At the DD-PBE0 level, vacant O site in amorphous In–Ga oxide (In:Ga = 2:1) (electron chemical potential at the CBM, ½O₂ as the reservoir) (remark: a learned potential made the glass; not checked against measurements) shows a sample-to-sample σ of the lowest-site formation energy plus long-range migration barrier, q = +2 of 0.34 eV.
At the HSE level, vacant O site in amorphous Ga–Zn oxide (Ga:Zn = 1:2) (electron chemical potential at the CBM, ½O₂ as the reservoir) (remark: a learned potential made the glass; not checked against measurements) shows a sample-to-sample σ of the lowest-site formation energy plus long-range migration barrier, q = +2 of 0.15 eV.